- cubic boron nitride, Hᵢ, charge 0, spin 1/2, about C3v symmetry, nucleus: B with 1 H at 1.31 Å and 3 N at 1.51 Å, with the most spin: DFT-HSE06 quadrupole coupling eQVzz/h of ¹¹B -0.73 MHz, field-gradient asymmetry η 0.00, net spin on the atom (in its Voronoi cell) 0.388 electrons, net s spin on the atom (in its PAW sphere) 0.028 electrons, net p spin on the atom (in its PAW sphere) 0.354 electrons